Compound; Space group; Case; Method; Remark; Result
SrOsFeSe6; #162; -; PBEsol; not the ground state; "density of states within about 0.4 eV of the Fermi level 0.613 states/eV per atom; spin polarisation near the Fermi level 2.18 %"
Ti2Ag5; #166; under 6 GPa; MS-PBEl; -; theoretical band gap 0.00 eV
CsNbCl6; R-3m; -; HSE06; -; theoretical smallest direct gap 3.429 eV
La3YAl2O9; #156; -; r²SCAN; -; volume 13.6 Å³ per atom